Simulation summary

When a sheet of CdSnSeTe (+2% biaxial strain in its plane) is calculated with DFT-r2SCAN, the lowest zone-center optical phonon frequency (negative if imaginary) is 17.80 cm^-1. When AlBiO3 in C2/m (+1% biaxial strain in the (001) plane) is calculated with DFT-PBEsol, the computed energy band gap is 2.37 eV.